Simulation summary

Compound & Symmetry & System & Theory & Remark & Result \\
\hline
amorphous SiOCN with 11 at.% H (Si$_{40}$O$_{40}$N$_{18}$C$_{10}$H$_{14}$ model) & - & reaction Si-O + H2S → Si-SH + H-O of one molecule with one Si-O bond, at one 1.61 Å bond picked as typical, with the attacked Si bonded to 2 O, 1 N and 1 C, and the leaving O to 2 Si at an angle of 152° to the bond, in the product & r2SCAN+rVV10 & the glass is a bond-switching model; the attacked bond doesn't fully break & distance from the attacked Si to the leaving O 1.76 Å; distance from the attacked Si to the molecule's S 2.27 Å; distance from the molecule's S to the transferred H 3.91 Å; distance from the leaving O to the transferred H 1.02 Å \\
an O vacancy with added S near the interface of orthorhombic Hf0.5Zr0.5O2(100) on amorphous SiO2 & - & 0.3 Å into the orthorhombic Hf0.5Zr0.5O2 from interface 1 & hybrid DFT (HSE06) & one site in one model; a metastable level; this method missed its lab check & transition level above valence band of orthorhombic Hf0.5Zr0.5O2 (+2/+1) 2.97 eV; transition level above valence band of orthorhombic Hf0.5Zr0.5O2 (+1/0) 2.17 eV \\
vacant oxygen site near the boundary between amorphous Al$_2$O$_3$ and the ($\bar{2}$01) face of β-phase Ga$_2$O$_3$ & - & 1.1 Å into the β-Ga2O3 from interface 1, at a site bonded to 3 Ga, Fermi level at the VBM of β-Ga2O3, against O2 molecules & HISS & one site in one model; not converged with the cell's size; not checked against measurements & formation energy (charge +2) -1.57 eV \\
C & Fd-3m & Au on C's site, net spin 2 μB at charge -1 and 1 μB at charge -2 & HISS & such values missed their lab check & vertical emission energy if radiative (electron capture at charge -1) 0.79 eV; vertical photoionization energy (electron release from charge -2) 1.13 eV; vertical emission energy if radiative (hole capture at charge -2) 4.89 eV; vertical photoionization energy (hole release from charge -1) 5.23 eV \\
O interstitial close to the Ge(001)/HfO$_2$ interface & - & 5.9 Å into the amorphous HfO2 from interface 1, the upper (001) face of Ge against HfO2, bonded to 3 Hf + 1 O at charge 0, bonded to 3 Hf at charge -2, Fermi level at the VBM of Ge, against O2 molecules & HISS & one site in one model; includes a wider rearrangement of the stack; the defect moves or rebonds away from this site; its depth differs with its charge; not checked against measurements & formation energy (charge -2) 1.00 eV \\
α-quartz SiO$_2$ & No. 154 & (C$_{\mathrm{Si}}$–H$_{\mathrm{i}}$) defect complex, net spin 0 μB at charge +1 and 1 μB at charge 0, in a metastable form at charge +1 & DD-r2SCAN & it has rearranged away from the named sites; one charge is never the lowest (negative U) & transition level above valence band (+1/0) 6.49 eV; transition level below conduction band (+1/0) 4.09 eV \\
amorphous oxide of In and Ga in the atomic ratio 1:5 & - & O atom (bonded to 1 In and 2 Ga; 3.14 Å from the defect) at an O vacancy with two H 4.0 and 5.8 Å away (charge +2; as one H on metal and a hydroxyl; the missing O was bonded to 3 Ga; the metals nearest to the vacant site are Ga at 2.1 Å, Ga at 2.2 Å, Ga at 2.6 Å, Ga at 2.8 Å and Ga at 3.0 Å) & DFT (r2SCAN) & not checked against measurements; a learned potential made the glass; includes a lasting rearrangement of the glass; without the cell's charged background, about 0.2 eV higher per unit of positive charge; with the core hole its sign may differ & initial-state O 1s binding-energy shift (relative to its element's mean in the defect-free film) 0.43 eV; initial-state O 1s binding-energy shift (relative to the same atom without the defect) 0.19 eV \\
Ag atom occupying an W site in amorphous W$_{39}$Si$_{23}$N$_{38}$ & - & mean over sites & RPBE on r2SCAN geometries & not checked against measurements; a learned potential made the glass; sites were chosen for an easy hop of the host's atom & barrier to hop into a neighbouring W vacancy 1.04 eV \\
ZnSnO$_3$ (amorphous) & - & reaction Zn-O + NH3 → Zn-NH2 + H-O of one molecule with one Zn-O bond, at one 2.1 Å bond picked as typical, with the attacked Zn bonded to 6 O, and the leaving O to 3 Zn and 1 Sn at angles of 89°, 107° and 148° to the bond & rev-vdW-DF2 on r2SCAN+rVV10 geometries & the same calculation in r2SCAN+rVV10 missed its lab check on reaction energies; a learned potential made the glass; other bonds change too; the search is unsure in glasses with a metal; the energy may include a settling of the glass & reaction energy (from the free gas and the empty glass, negative if favourable) 1.82 eV \\
Mo(C$_6$H$_6$)$_2$(g) + 12 HCOOH(g) → Mo(s) + 24 CO(g) + 18 H$_2$(g) & - & - & r2SCAN+rVV10//rev-vdW-DF2 & this method missed its lab check, putting depositions too far uphill & electronic reaction energy 30.66 eV; reaction free energy with each gas at 1 bar (200 °C) 6.40 eV; reaction free energy with each gas at 1 bar (300 °C) 2.33 eV; reaction free energy with each gas at 1 bar (400 °C) -1.76 eV \\
the gas-phase ligand exchange SiHCl2CH2CH3 + Zn(C2H5)2 → SiHCl(CH2CH3)2 + Zn(C2H5)Cl & - & - & transition-state theory with Eckart tunneling on PW6B95-D3(BJ)//ωB97X-D3(BJ) & not checked against measurements & log10 of the rate constant in cm³ molecule⁻¹ s⁻¹ (100 °C, high-pressure limit) -27.4; log10 of the rate constant in cm³ molecule⁻¹ s⁻¹ (200 °C, high-pressure limit) -25.0; log10 of the rate constant in cm³ molecule⁻¹ s⁻¹ (300 °C, high-pressure limit) -23.4; log10 of the rate constant in cm³ molecule⁻¹ s⁻¹ (400 °C, high-pressure limit) -22.2 \\
beryllium and titanium co-doped AlN, rocksalt phase, at 16.7% and 16.7% of the cation sites, respectively & - & stress-free, one quasi-random Al32Be8Ti8N48 cell & HSE06 on r2SCAN+rVV10 geometries & this method missed its lab check & calculated band gap (counting any defect levels) 2.20 eV \\
the reaction Co(CH2CHCH2)(CO)3* → Co(CH2CHCH)(CO)3* + H* on Si-terminated CoSi2(111) precovered with 8.1 H per nm² & - & 1.49 nm² cell & RPBE//rev-vdW-DF2 & the layer has a lower arrangement that the search missed; the barrier may be far too high, as the path may not begin at the reactant's lowest pose; it binds differently on the clean surface & energy of the transition state less that on the clean surface, both relative to the gas 0.08 eV \\
the reactant complex of the gas-phase protolysis SiH3N(CH3)2 + CH3C(O)OH → SiH2(N(CH3)2)(OC(CH3)(O)) + H2 & - & singlet & r2SCAN-D4//ωB97X-D3(BJ) & not checked against measurements & enthalpy at 298 K relative to the separated reactants -40.7 kJ/mol \\
dissociation of adsorbed N$_2$H$_4$ into adsorbed NH$_2$NH and H on PF$_3$-precovered Ir(111) (2.9 PF$_3$ per nm²) & - & 1.03 nm² cell & r2SCAN+rVV10//rev-vdW-DF2 & the same calculation in rev-vdW-DF2 missed its lab check on clean surfaces' barriers; any barrier to entering the layer is left out & energy of the transition state relative to the gas-phase reactant -1.17 eV \\
2D α-In$_2$Se$_3$-like AlInSe$_2$Te with the bottom-to-top atomic sequence Se-Al-Te-In-Se & - & the polar form is the one with its fourfold metal below, in a form that is polar, but stacked as AbBaC, on the polar form's lattice & DFT-PBEsol & not checked against measurements; rough, as the gap is nearly or fully closed; the gap closes away from the polar form, so it's sensitive to the k-mesh; the polar form is unstable & energy relative to the polar form -14.72 meV per 5-atom cell \\
bare, unpassivated (111) Cu$_2$O & - & Ru atom (bonded to 10 C) of intact adsorbed Ru(EtCp)2, coverage 0.81 per nm² & r2SCAN ΔSCF on r2SCAN+rVV10 geometries & not checked against measurements; another termination may be more stable; the surface is metastable, as it has a lower form; less sure, as electrons probably drifted into a level that the hole pulls down; less sure for a transition metal in a compound & core-level Ru 3d5/2 binding-energy shift (relative to Ru bonded to 10 C in gaseous Ru(EtCp)2) 0.12 eV; final-state (screening) part of the Ru 3d5/2 shift (relative to Ru bonded to 10 C in gaseous Ru(EtCp)2) -1.34 eV \\
dissociation of adsorbed CH$_3$CH$_2$I into CH$_2$CH$_2$I* and H* on Ru(0001) bearing 2.9 trimethylenemethane per nm² & - & 1.02 nm² cell, tmm: trimethylenemethane & rev-vdW-DF2 & not checked against measurements; an adsorbed state may be short-lived & reaction energy (each species adsorbed separately) 0.58 eV \\
gaseous InPhCl2 & - & name: dichloro(phenyl)indium & G0W0@ωB97X-D3(BJ)//ωB97X-D3(BJ) & not checked against measurements & binding energy of occupied level 14 (counted from the highest, with levels of like energy grouped) 17.7 eV; binding energy of occupied level 15 (counted from the highest, with levels of like energy grouped) 19.9 eV; binding energy of occupied level 16 (counted from the highest, with levels of like energy grouped) 23.6 eV; binding energy of occupied level 17 (counted from the highest, with levels of like energy grouped) 23.7 eV; binding energy of occupied level 18 (counted from the highest, with levels of like energy grouped) 24.0 eV; binding energy of occupied level 19 (counted from the highest, with levels of like energy grouped) 24.2 eV \\
LaAlO$_3$ (amorphous) & - & reaction Al-O + H2S → Al-SH + H-O of one molecule with one Al-O bond, at one 1.76 Å bond picked as typical, with the attacked Al bonded to 4 O, and the leaving O to 2 Al and 1 La at angles of 120° and 134° to the bond & r2SCAN on r2SCAN+rVV10 geometries & the same calculation in r2SCAN+rVV10 missed its lab check on reaction energies; a learned potential made the glass; other bonds change too; the search is unsure in glasses with a metal; the molecule falls apart with no barrier; the attacked bond doesn't fully break & reaction energy (from the free gas and the empty glass, negative if favourable) 2.50 eV \\
oxidative reaction between the HO$_2$⁻ ion and the Si–H bond of Si(SiH$_3$)$_3$–H (a molecular model of silicon) in aqueous medium & - & 2 further explicit waters, etchant at 1 mol/L, multistep oxidation & ωB97M-V/SMD//B3LYP-D4 & this method missed its lab check; probably too high, as this functional overestimates saddles with a long O-O bond & Gibbs energy of the second transition state relative to the separated reactants (H-O forms, Si-H breaks, O-O breaks and H transfer, 25 °C) 98.5 kJ/mol \\
an extra La atom in amorphous MoN & - & relaxed from the largest voids, mean over sites & DFT (r2SCAN) & a learned potential made the glass & Bader charge of La (at the easiest hop's saddle) 1.75 e; Bader volume of La (at the easiest hop's saddle) 18.5 Å³; magnetic moment of La (at the easiest hop's saddle) 0 μB; distance from La to its nearest atom (at the easiest hop's saddle) 2.33 Å \\
diamond cubic Si & - & (Se$_{\mathrm{Si}}$–F$_{\mathrm{i}}$) defect complex, charge 0, spin 1/2, about Cs symmetry, nucleus: Si with 4 Si at 2.36 to 2.37 Å, 5.83 Å from the atom with the most spin, mean of 6 alike & r2SCAN on HSE06 geometries & probably depends on the cell's size; sensitive to the k-mesh & net spin on the atom (in its Voronoi cell) 0.006 electrons \\
the reaction CH3N* → CH2N* + H* on Ni/Si-terminated NiSi(010) (axes b < a < c) & - & - & r2SCAN+rVV10//rev-vdW-DF2 & the same calculation in rev-vdW-DF2 missed its lab check; the barrier may be too low, as DFT didn't follow the whole path & activation barrier from the adsorbed reactant 1.32 eV \\
cubic Y$_2$O$_3$ & No. 206 & Zn$_{\mathrm{Y}}$ defect, on the Y site with 6 O neighbours at a mean 2.28 Å, net spin 1 μB at charge -2 and 0 μB at charge -3 & hybrid DFT (HSE06) & it has rearranged away from the named sites; one charge is never the lowest (negative U) & mass-weighted displacement ΔQ between the charge states (-2/-3) 3.55 amu^½ Å; largest displacement of an atom between the charge states (-2/-3) 0.54 Å \\
amorphous Ga-Zn oxide (Ga:Zn = 1:1) & - & Zn atom (neighbours O at 1.89, 1.98, 1.99 and 2.20 Å; nearest metal Ga at 2.82 Å; 2.29 Å from the defect) at an O vacancy (charge +2; the missing O was bonded to 2 Ga and 1 Zn; nearest metals Ga at 1.7 Å, Ga at 2.0 Å, Zn at 2.3 Å, Ga at 2.6 Å and Ga at 2.7 Å) & LAK ΔSCF on r2SCAN geometries & not checked against measurements; a learned potential made the glass; without the cell's charged background, about 0.2 eV higher per unit of positive charge & core-level Zn 2p binding-energy shift (relative to its element's mean in the defect-free film) 0.99 eV \\
an O vacancy with added Se near the interface of amorphous Al2O3 on amorphous InGaZnO4 & - & 0.2 Å into the amorphous InGaZnO4 from interface 1 & HISS & one site in one model; includes a wider rearrangement of the stack; not checked against measurements & binding energy (positive if bound) relative to a free Se atom (charge +1 before and after) 1.85 eV \\
TiN & Fm-3m & ordered alloy with V on 1 of 8 Ti sites, neutral Ti7VN8 cell of symmetry Fm-3m, in tension along [100], other stresses relaxed & DFT (r2SCAN) & - & distance between the V-N neighbours that the load stretches most (at 12.5% tensile strain) 2.398 Å; distance between the V-N neighbours that the load stretches most (at 15% tensile strain) 2.456 Å; distance between the V-N neighbours that the load stretches most (at 17.5% tensile strain) 2.516 Å; distance between the V-N neighbours that the load stretches most (at 20% tensile strain) 2.578 Å \\
a-Al$_2$O$_3$ with a surface fluorine concentration of 7.2 at./nm² & - & etch step HCl(g) → Cl (on 1 Al) + H (on 1 O), with the surface's O-Al and O-Al parted (HCl splitting its H-Cl bond, starting over Al and O), 1.11 nm² cell & HSE06-D3(BJ)//r2SCAN+rVV10 & not checked against measurements; a lower path may exist; a surface atom is also pulled from its site; one patch of a glass that a learned potential made; the surface is metastable, as it has a lower form & activation barrier (from the adsorbed state) 0.45 eV; transition-state energy (relative to the separated reactants) -0.23 eV; reverse barrier 0.91 eV \\
amorphous oxide of In and Ga in the atomic ratio 1:1 & - & O atom (bonded to 1 In and 2 Ga at 1.84 to 2.23 Å), defect-free, quenched sample 7 & HSE06 on r2SCAN geometries & such values missed their lab check; a learned potential made the glass & quadrupole coupling C_Q of ¹⁷O 5.21 MHz \\
gas-phase dissociation Hf(NiPr2)(OMe)3⁺ → Hf(NiPr2)(OMe)2⁺ (rearranged) + OCH3 & - & - & ωB97M-V//ωB97X-D3(BJ) & not checked against measurements & dissociation energy at 0 K 3.53 eV \\
amorphous oxide of In and Ga in the atomic ratio 1:2 & - & Ga atom (bonded to 5 O; 3.38 Å from the defect) at interstitial H (charge -1; as a hydroxyl; nearest metals Ga at 2.4 Å, Ga at 2.4 Å, Ga at 2.5 Å, Ga at 2.7 Å and In at 2.9 Å) & HSE06 on r2SCAN geometries & such values missed their lab check; a learned potential made the glass; metals trap two of the electrons, and in HSE06 such forms are almost never as stable as charge +1; includes a lasting rearrangement of the glass & quadrupole coupling C_Q of ⁷¹Ga -20.0 MHz \\